DFT results

[transition-state theory on RPBE with r2SCAN+rVV10's prefactor] isolated Hf adatom at the A step of stepped Ag(111) (square microfacet) (remark: the same calculation in r2SCAN+rVV10 missed its lab check on barriers; the adatom is metastable, as it's lower once it enters or rearranges the surface; only a scale, as the barrier is under 3 kT): rate constant k(25 °C) per path for terrace hops = 9.4e+10 s⁻¹, rate constant k(100 °C) per path for terrace hops = 1.6e+11 s⁻¹, rate constant k(250 °C) per path for terrace hops = 3e+11 s⁻¹, rate constant k(400 °C) per path for terrace hops = 4.2e+11 s⁻¹
[r2SCAN meta-GGA] Zr (zirconium) (space group P63/mmc), in shear on (0001) along [2-1-10], other stresses relaxed (remark: this method missed its lab check): theoretical shear strength at the first true-stress peak = 3.69 GPa, theoretical strength as a fraction of the shear modulus (τth/μ) = 0.110
[rev-vdW-DF2] CHCHCCHCHCC/NiAl(100) (Al-terminated): d_min(C–Al), adsorbate C to surface Al = 1.96 Å, length of the longest C-C bond within the adsorbed species = 1.45 Å
[r2SCAN + Kubo-Greenwood on PBEsol geometries] W (wolfram) (space group Im-3m), randomly placed I atoms on W sites, 3.0 per 100 lattice sites, atoms at rest, averaged over directions (remark: spin-orbit coupling, which is left out, would probably raise it): residual resistivity ρ0 = 32.4 μΩ·cm, residual resistivity per unit defect concentration = 11 μΩ cm per % of sites
[r2SCAN+rVV10 on rescaled r2SCAN geometries] IrO2 (iridium dioxide) (space group P42/mnm), C trapped at a vacancy of Ir (remark: not checked against measurements): log10 of the vacancy concentration per host atom required to trap 50% of the C at 100 °C = -73.0, log10 of the vacancy concentration per host atom required to trap 50% of the C at 400 °C = -40.5, log10 of the vacancy concentration per host atom required to trap 50% of the C at 800 °C = -25.3
[LAK on r2SCAN geometries] a-In-Ga-O (cation ratio In:Ga = 1:2), Ga atom (bonded to 4 O; 3.67 Å from the defect) at interstitial H (charge -1; as H on metal; nearest metals Ga at 1.5 Å, Ga at 2.8 Å, Ga at 3.0 Å, Ga at 3.3 Å and In at 3.4 Å) (remark: such values missed their lab check; a learned potential made the glass; usually not the lowest form at this charge): gallium-71 quadrupolar coupling C_Q = 7.9 MHz
[RPBE//r2SCAN+rVV10] ZnF2(110), ligand transfer F* + BBr3 → Br* + BFBr2, which hands Br to a top Zn atom (originally bonded to 5 F), 1.65 nm² cell (remark: r2SCAN+rVV10 missed its lab check on barriers; a higher saddle may lie on the way; a lower path may exist; a more strongly bound state lies off this path; the product has a lower form): overall barrier including desorption (largest rise from any state to a later one) = 0.29 eV
[PBEsol ΔSCF on r2SCAN+rVV10 geometries] clean Ir(111) surface, O atom (in C10H9Co2O4; bonded to C; O-C 1.17 Å; one of 2 alike) of reacted dicobalt hexacarbonyl tert-butylacetylene (split into C10H9Co2O4 (on Ir), 2 × CO (on Ir) and H (on Ir)), coverage 0.63 per nm² (remark: not checked against measurements; other products may be lower): ΔEB(O 1s) + Φ(adsorbate-free surface), relative to gaseous Co2(CO)6(HC≡CtBu), O bonded to C = -2.89 eV
[ωB97M-V/SMD//B3LYP-D4 with no outer waters] the aqueous conversion of [Ce(H2PO4)2(H2O)6]⁺ (square antiprismatic, doublet, ligand bound by 2 phosphoryl O, protonated at phosphoryl O ×4) to [Ce(H2PO4)2(H2O)7]⁺ (tricapped trigonal prismatic, doublet, ligand bound by 2 phosphoryl O, protonated at phosphoryl O ×4), balanced by liquid water; ligand, in any protonation state: phosphate (remark: not checked against measurements): ΔG° at 25 °C = 6.1 kJ/mol
[HSE06 on r2SCAN geometries] a-In-Ga-O (cation ratio In:Ga = 1:1), nearest metal to an H on metal at an O vacancy holding one H (charge +1) (remark: such values missed their lab check; a learned potential made the glass; some sites include a lasting rearrangement of the glass): mean absolute ⁷¹Ga quadrupolar coupling constant C_Q over 17 sites where that atom is Ga = 16.8 MHz, ⁷¹Ga QCC magnitude (C_Q), min. of 17 sites where the metal is Ga = 7.4 MHz, upper end of the range of unsigned ⁷¹Ga quadrupole couplings C_Q at 17 such gallium sites = 28.3 MHz, 1σ width of the distribution of ⁷¹Ga quadrupolar coupling magnitudes C_Q over 17 sites where that atom is gallium = 5.6 MHz, average magnitude of ⁷¹Ga C_Q in GaO_3H_1 environments (10 sites) = 17.1 MHz, average magnitude of ⁷¹Ga C_Q in GaO_4H_1 environments (7 sites) = 16.4 MHz
[rev-vdW-DF2] CH2NCHCH/Ni2Al3(10-11) (Al-terminated) (remark: this method missed its lab check): formation energy relative to CH4(g), NH3(g) and H2(g) = 2.46 eV
[RPBE on r2SCAN+rVV10 geometries] shorted thin-film capacitor of wurtzite-structured Zn0.67Mg0.33O(0001) with Al-terminated RuAl(001) as top and bottom electrodes, 8 cation planes thick, ordered alloy with zigzag chains of the rarer cation, CsCl-type RuAl strained to fit the film, abrupt single-domain model (remark: the same calculation in HSE06 missed its lab check; the electrode is strained by up to 5.9%; sensitive to the k-mesh; carriers spilled into the film in r2SCAN+rVV10, so barriers and fields reflect a pinned band edge, not the interface): φBn at the interface where P points from the electrode into the film = -0.32 eV, n-type SBH (polarization into the interface) = -0.65 eV, hole Schottky barrier height with polarization pointing away from the interface = 2.16 eV, hole barrier Φh at the interface with positive bound polarization charge = 2.49 eV
[rev-vdW-DF2] CH3CH* dissociation to CH3C* + H* on the Ti5Si3(0001) surface exposing both Si and Ti (remark: the program warned about an electronic state): TS C···H distance (bond cleavage) = 1.56 Å, absolute value of the transition-state imaginary frequency, frozen slab = 915 cm⁻¹, net Bader charge of the adsorbate at the transition state = -1.34 e, ZPE correction to the forward barrier = -0.12 eV
[ωB97M-V//ωB97X-D3(BJ)] gas-phase dissociation CoCp(CO)(SMe2)⁺ → CoCp(CO)⁺ + Me2S (remark: not checked against measurements; the double hybrid and the other functionals disagree; a ground state's spin is unsure): reaction energy for dissociation at 0 K = 2.02 eV
[HSE06 hybrid DFT] 4H-carborundum (space group P63mc), B–Cl complex (BC–ClC), 4H polytype, charge +1, spin 1/2, on the hexagonal site of C and the quasi-cubic site of C, about Cs symmetry, nucleus: Si with 4 C at 1.88 to 1.91 Å and 1 Si at 2.62 Å, 2.62 Å from the atom with the most spin, mean of 2 alike (remark: the isotropic part lacks core polarization): ²⁹Si principal hyperfine coupling constant (smallest in magnitude) = -23.0 MHz, ²⁹Si principal hyperfine coupling constant (intermediate in magnitude) = -23.3 MHz, silicon-29 hyperfine interaction along the principal axis of strongest coupling = -26.1 MHz
[r2SCAN+rVV10] bare anatase TiO2 (001) slab, etch step HCl(g) → Cl (on 1 Ti) + H (on 1 O), with the surface's Ti-O parted (HCl splitting its H-Cl bond, starting over Ti and O), 1.28 nm² cell (remark: not checked against measurements; other bonds change too; the surface is metastable, as it has a lower form): overall reaction energy of the same dissociative step from non-interacting reactants to the most stable final state found (which may not be bonded as written) = -2.29 eV
[r2SCAN+rVV10] amorphous SiOₓ with x = 1.5 (modelled as Si44O66), reaction Si-O + NH3 → Si-NH2 + H-O of one molecule with one Si-O bond, at one 1.63 Å bond picked for a low transition state, with the attacked Si bonded to 3 O and 1 Si, and the leaving O to 2 Si at an angle of 157° to the bond (remark: not checked against measurements; the glass is a bond-switching model): reactant complex energy with respect to the isolated molecule and the empty glass = -0.40 eV
[harmonic transition-state theory on r2SCAN+rVV10//rev-vdW-DF2] reaction AlH3(N(CH3)3)* → AlH2(N(CH3)3)* + H* on Al/Ir-terminated IrAl(110) precovered with 3.9 Al per nm², 1.02 nm² cell (remark: the same calculation in rev-vdW-DF2 missed its lab check on clean surfaces' barriers; the surface itself rearranges; the barrier may be far too high, as the path may not begin at the reactant's lowest pose; the saddle has no imaginary mode on a rigid slab; an earlier saddle may be higher; may be too fast, as any rise to the separated fragments isn't counted): log10 of the forward rate coefficient in s⁻¹ at 200 °C = 11.1, log10 of the forward rate coefficient in s⁻¹ at 300 °C = 11.6, log10 of the forward rate coefficient in s⁻¹ at 400 °C = 12.0
[ωB97M-V/C-PCM//B3LYP-D4] the aqueous cleavage of the Si-H bond of Si(SiH3)3-H (a cluster model of silicon) by HF, 1 further explicit water, etchant at 1 mol/L, direct path with no adduct (remark: this method missed its lab check): activation free energy at 25 °C (largest rise from the reactants or any earlier minimum) = 170.5 kJ/mol, log₁₀(k_TST/s⁻¹) per bond (25 °C, [etchant] = 1 M) = -17.1
[RPBE on rescaled r2SCAN geometries] Rh (space group Fm-3m), C-F pair (interstitial C and F off-centre on a vacant Rh site), 108-site supercell, 3.75 Å apart, sharing no host neighbours, C beside 6 Rh, F beside 3 Rh (remark: not checked against measurements; may include binding to the vacancy beside F): binding energy (positive for attraction) = 0.257 eV
[harmonic transition-state theory on rev-vdW-DF2] H2* dissociation to 2 H* on Ru(10-15) + 1.8 dmbd/nm², 1.69 nm² cell, dmbd: 2,3-dimethylbutadiene (remark: this method missed its lab check on clean surfaces' barriers; no saddle was found on the path): 300 °C reverse rate constant per site at unit coverages, log10(k/s⁻¹) = 6.9, base-10 logarithm of the reaction probability per incident gas molecule at 300 °C, if not blocked by the layer = 0.0
[r2SCAN meta-GGA] zinc-blende cadmium(II) telluride, In–P complex (InCd–PTe), charge 0, C3v symmetry, atom: the defect's P, with 1 In and 3 Cd as neighbours: highest single-atom vibrational wavenumber with all other atoms frozen = 292 cm⁻¹, ν̃_E (intermediate-stiffness axis, all other atoms fixed) = 274 cm⁻¹, lowest vibrational wavenumber from the single-atom partial Hessian (all other atoms frozen) = 273 cm⁻¹
[r2SCAN+rVV10] cluster of 3 Mn atoms on adsorbate-free Si(100) in the p(2×2) buckled-dimer reconstruction, lowest heaped or upright form (remark: may include a change of the surface itself; an atom lies within the surface; the heaped form may be barely stable, or a saddle): r_min(Mn-Mn) within the cluster = 2.51 Å, min. distance to a surface silicon atom = 2.39 Å, net Bader charge of the cluster = 1.70 e, cluster net spin magnetic moment from Hirshfeld analysis = 3.2 μ_B, metal–support adhesion energy of the whole cluster, with the free cluster held in its adsorbed shape (positive if bound) = 6.85 eV
[ωB97M-V//ωB97X-D3(BJ)] oxygen atom transfer between CoCl2 and N2O to give CoOCl2 and N2 in the gas phase (remark: this method missed its lab check on activation energies; a far lower saddle may exist): Δ‡H at 298 K (quartet path, vs. separated reactants) = 148.9 kJ/mol